beta-Si3N4, magnesium substituting for silicon, charge 0, spin 1, about Cs symmetry, nucleus: Si with 4 N at 1.65 to 1.77 Å, 3.56 Å from the atom with the most spin, mean of 2 alike / hybrid DFT (HSE06) (remark: the isotropic part lacks core polarization) / smallest-magnitude principal value of the ²⁹Si hyperfine tensor 2.19 MHz / intermediate-magnitude principal value of the ²⁹Si hyperfine tensor 2.66 MHz / silicon-29 hyperfine interaction along the principal axis of strongest coupling 2.87 MHz
diamond cubic Si in Fd-3m, Se on Si's site, charge +1, spin 1/2, about Td symmetry, nucleus: Si with 4 Si at 2.36 Å, 4.5 Å from the atom with the most spin, mean of 6 alike / hybrid DFT (HSE06) (remark: the isotropic part lacks core polarization) / smallest-magnitude principal value of the ²⁹Si hyperfine tensor -4.20 MHz / intermediate-magnitude principal value of the ²⁹Si hyperfine tensor -4.43 MHz / silicon-29 hyperfine interaction along the principal axis of strongest coupling -4.47 MHz